Simulation summary

gaseous TiEtCl3⁺, doublet, cation of: trichloro(ethyl)titanium | ωB97X-D3(BJ) | net atomic charge of titanium in the Hirshfeld scheme: 0.54 e | Hirshfeld charge on the ethyl group: 0.45 e | Hirshfeld partial charge on each chlorine atom: 0.00 e | Hirshfeld N_α − N_β for the Ti atom: 0.30 | ethyl group Hirshfeld spin population: 0.72 | integrated spin density on each Cl atom (Hirshfeld partitioning): -0.01
gaseous Ti(SiH3)4⁺, doublet, rearranged, cation of: tetrakis(silyl)titanium | ωB97X-D3(BJ) | net atomic charge of titanium in the Hirshfeld scheme: 0.27 e | Hirshfeld N_α − N_β for the Ti atom: 0.81
gaseous Ti(C5Me5)(OMe)2⁺, singlet, cation of: dimethoxo(pentamethylcyclopentadienyl)titanium | ωB97X-D3(BJ) | net atomic charge of titanium in the Hirshfeld scheme: 0.67 e | Hirshfeld charge on the pentamethylcyclopentadienyl ligand: 0.45 e | stockholder (Hirshfeld) charge per MeO ligand: -0.06 e
gaseous TiCl2(NMe2)2⁻, doublet, anion of: dichlorobis(dimethylamido)titanium | ωB97X-D3(BJ) | net atomic charge of titanium in the Hirshfeld scheme: 0.34 e | Hirshfeld partial charge on each chlorine atom: -0.38 e | net Hirshfeld charge of each dimethylamido group: -0.29 e | Hirshfeld N_α − N_β for the Ti atom: 0.90 | integrated spin density on each Cl atom (Hirshfeld partitioning): 0.03 | integrated Hirshfeld spin density on each dimethylamido ligand: 0.03
gaseous TiFCl⁻, doublet, anion of: chlorofluorotitanium | ωB97X-D3(BJ) (remark: a ground state's spin is unsure) | net atomic charge of titanium in the Hirshfeld scheme: -0.22 e | net atomic charge of fluorine in the Hirshfeld scheme: -0.37 e | net atomic charge of chlorine in the Hirshfeld scheme: -0.41 e | Hirshfeld N_α − N_β for the Ti atom: 1.01 | Hirshfeld N_α − N_β for the F atom: 0.00 | Hirshfeld N_α − N_β for the Cl atom: 0.00
gaseous TiCp(OH)3⁻, doublet, anion of: (cyclopentadienyl)trihydroxotitanium | ωB97X-D3(BJ) | net atomic charge of titanium in the Hirshfeld scheme: 0.35 e | q_Hirshfeld(Cp): -0.34 e | lowest Hirshfeld charge on a single hydroxo ligand: -0.36 e | max. Hirshfeld charge per OH ligand: -0.30 e | Hirshfeld N_α − N_β for the Ti atom: 0.88 | Hirshfeld spin on Cp: 0.05
gaseous TiBr2⁺, doublet, cation of: titanium dibromide | ωB97X-D3(BJ) | net atomic charge of titanium in the Hirshfeld scheme: 0.88 e | Hirshfeld partial charge on each bromine atom: 0.06 e | Hirshfeld N_α − N_β for the Ti atom: 1.04 | integrated spin density on each Br atom (Hirshfeld partitioning): -0.02
gaseous TiCl3Br⁺, doublet, cation of: bromotrichlorotitanium | ωB97X-D3(BJ) | net atomic charge of titanium in the Hirshfeld scheme: 0.53 e | lowest Cl Hirshfeld atomic charge: 0.04 e | highest q_Hirshfeld among the Cl atoms: 0.09 e | net atomic charge of bromine in the Hirshfeld scheme: 0.32 e | Hirshfeld N_α − N_β for the Ti atom: -0.02 | lowest spin population on an individual chlorine atom from Hirshfeld analysis: 0.01
gaseous TiClBr2, name: dibromochlorotitanium | ωB97X-D3(BJ) | net atomic charge of titanium in the Hirshfeld scheme: 0.43 e | net atomic charge of chlorine in the Hirshfeld scheme: -0.16 e | Hirshfeld partial charge on each bromine atom: -0.13 e | Hirshfeld N_α − N_β for the Ti atom: 1.01 | Hirshfeld N_α − N_β for the Cl atom: 0.00 | integrated spin density on each Br atom (Hirshfeld partitioning): 0.00
gaseous TiMeF2, name: difluoro(methyl)titanium | ωB97X-D3(BJ) | net atomic charge of titanium in the Hirshfeld scheme: 0.70 e | total Hirshfeld charge of the methyl group: -0.16 e | Hirshfeld partial charge on each fluorine atom: -0.27 e | Hirshfeld N_α − N_β for the Ti atom: 0.99 | Hirshfeld spin population on the methyl ligand: 0.00 | integrated spin density on each F atom (Hirshfeld partitioning): 0.00
gaseous Ti(NMe2)⁻, triplet, anion of: (dimethylamido)titanium | ωB97X-D3(BJ) | net atomic charge of titanium in the Hirshfeld scheme: -0.54 e | NMe₂ fragment Hirshfeld charge: -0.46 e | Hirshfeld N_α − N_β for the Ti atom: 1.96 | Hirshfeld spin density on the NMe2 ligand: 0.04
gaseous TiF(NMe2)⁻, doublet, anion of: (dimethylamido)fluorotitanium | ωB97X-D3(BJ) | net atomic charge of titanium in the Hirshfeld scheme: -0.21 e | net atomic charge of fluorine in the Hirshfeld scheme: -0.37 e | NMe₂ fragment Hirshfeld charge: -0.42 e | Hirshfeld N_α − N_β for the Ti atom: 1.03 | Hirshfeld N_α − N_β for the F atom: 0.00 | Hirshfeld spin density on the NMe2 ligand: -0.03